Simulation summary

| formula | symmetry | case | theory | remark | E_form [eV] |
|---|---|---|---|---|---|
| layered alpha-AlLiO₂ | - | neutral Li monovacancy, 64-atom supercell, referenced to the pure elements | DFT (PBEsol) | - | 5.00 |
| Ni₃PdGe₂Si₂ | Pm | neutral Si monovacancy (6-fold site), 32-atom supercell, referenced to the pure elements | DFT (PBEsol) | - | 2.06 |
| FeSi-type AlPt | - | neutral Al-on-Pt antisite, 32-atom supercell, Al-rich conditions | SCAN | doubtful: it includes the strain energy of another functional's geometry | -0.58 |
| magnesium zinc oxide (Mg₃ZnO₄) | Pm3̄m | neutral O monovacancy (next to 4 Mg and 2 Zn), 32-atom supercell, referenced to the pure elements | DFT (PBEsol) | - | 5.61 |
| GeSi₂N₄ | Pm | neutral N monovacancy (site 5 of 8), 28-atom supercell, referenced to the pure elements | DFT (PBEsol) | - | 4.63 |
| Ti3TlN | Pm-3m | neutral Tl vacancy, 35-atom cell, from the pure elements | DFT (r2SCAN) | doubtful: it includes the strain energy of another functional's geometry | 2.29 |
| hafnium zirconium titanium nitride (HfZrTi₂N₄) | Pmmm | neutral Hf monovacancy, 32-atom supercell, referenced to the pure elements | DFT (PBE) | doubtful: it includes the strain energy of another functional's geometry | 3.91 |
| Al₄InP₃As₂ | R3m | neutral Al monovacancy (site 1 of 4), 40-atom supercell, referenced to the pure elements | PET-OMat-S (machine-learned potential) | - | 3.81 |
| chromium manganese oxide (CrMnO₄) | Cmmm | neutral Mn monovacancy, 24-atom supercell, referenced to the pure elements | DFT (PBEsol) | - | 6.26 |
| Mg4Ag3Au | Im-3m | neutral Mg-on-Au antisite, 64-atom cell, from the pure elements | DFT (PBEsol) | - | 1.14 |
| AlGa₅P₃Sb₃ | P3m1 | neutral Sb-on-P antisite (site 3 of 3), 36-atom supercell, referenced to the pure elements | PET-OMat-S (machine-learned potential) | - | 0.32 |
| SnGeSi₂O₈ | Cmm2 | neutral Ge-on-Si antisite (site 1 of 2), 24-atom supercell, referenced to the pure elements | DFT (r2SCAN) | doubtful: it includes the strain energy of another functional's geometry | 2.96 |
| PbSi₄C₅ | R3m | neutral Pb-on-Si antisite (site 4 of 4), 30-atom supercell, referenced to the pure elements | PET-OMat-S+D3(BJ) (machine-learned potential) | - | 3.95 |
| Re₃MoS₄Te₄ | R3m | neutral S monovacancy (next to 1 Mo and 2 Re), 24-atom supercell, referenced to the pure elements | PW91 | doubtful: it includes the strain energy of another functional's geometry | 3.86 |
| Hf-Zr compound HfZr | P6̄m2 | neutral Hf monovacancy, 36-atom supercell, Zr-rich conditions | PET-OMat-S (machine-learned potential) | - | 2.31 |
| barium germanide (Ba₅Ge₃) | P4/ncc | neutral Ge monovacancy (next to 1 Ge), 32-atom supercell, Ba-rich conditions | rev-vdW-DF2 | doubtful: it includes the strain energy of another functional's geometry | 0.24 |
| Ti6InAlC2 | P4/mmm | neutral Ti vacancy (site 2 of 3), 30-atom cell, from the pure elements | DFT (PBEsol) | - | 3.20 |
| anatase-type ZrO2 | I41/amd | neutral O vacancy, 30-atom cell, Zr-rich | DFT (LDA) | doubtful: it includes the strain energy of another functional's geometry | 1.30 |
| scandium aluminum gallium oxide (ScAl₂GaO₆) | R3 | neutral interstitial H, 40-atom supercell, referenced to the pure elements | PET-OMat-S (machine-learned potential) | - | 1.45 |
| BaSrHfTiO6 | F-43m | neutral Ba vacancy, 40-atom cell, from the pure elements | SevenNet-l3i5 (machine-learned potential) | - | 8.00 |
| Cs₂Ge₂Cl₃Br₃ | Cm | neutral Br-on-Cl antisite (1-fold site), 30-atom supercell, referenced to the pure elements | SCAN | doubtful: it includes the strain energy of another functional's geometry | 0.39 |
| MoSSe | P3m1 | neutral Se monovacancy (site 4 of 4), 36-atom supercell, referenced to the pure elements | optB88-vdW | doubtful: it includes the strain energy of another functional's geometry | 2.22 |
| In₂ZnGeO₆ | R3̄ | neutral In-on-Zn antisite, 40-atom supercell, referenced to the pure elements | PW91 | doubtful: it includes the strain energy of another functional's geometry | 0.96 |
| bismuth indium selenide (BiInSe₃) | - | neutral Se monovacancy (next to 3 Bi and 3 In) in a sheet, 35-atom supercell, referenced to the pure elements | DFT (r2SCAN) | doubtful: it includes the strain energy of another functional's geometry | 1.89 |
| sodium copper fluoride (Na₂CuF₄) | P2₁/c | neutral interstitial O, 28-atom supercell, referenced to the pure elements | SevenNet-0 (machine-learned potential) | - | 1.55 |
| thallium indium nitride (TlInN₂) | P3m1 | neutral Tl-on-In antisite (site 2 of 2), 32-atom supercell, referenced to the pure elements | PBE+D3(BJ) | doubtful: it includes the strain energy of another functional's geometry | 1.73 |
| Bi₂Sb₂SeTe₅ | Cm | neutral Sb monovacancy (next to 3 Se and 3 Te), 30-atom supercell, referenced to the pure elements | PBE+D3(BJ) | - | 1.86 |
| anti-CdI2-type Ta₂C | - | neutral Ta monovacancy, -1.5% biaxial (0001) strain, 27-atom supercell, C-rich conditions | DFT (PBEsol) | - | 4.32 |
| ScIn3Al2N6 | P3m1 | neutral In vacancy (site 2 of 3), 36-atom cell, from the pure elements | MACE-MPA-0+D3(BJ) (machine-learned potential) | - | 5.73 |
| lanthanum yttrium copper antimonide (LaYCu₂Sb₄) | P4mm | neutral La monovacancy, 32-atom supercell, referenced to the pure elements | DFT (PBE) | doubtful: it includes the strain energy of another functional's geometry | 3.62 |
| CsNC | Amm2 | neutral C interstitial, 36-atom cell, from the pure elements | DFT (PBEsol) | - | 0.40 |
| YSc2N3 | P-3m1 | neutral H interstitial, 24-atom cell, from the pure elements | DFT (PBEsol) | - | 0.47 |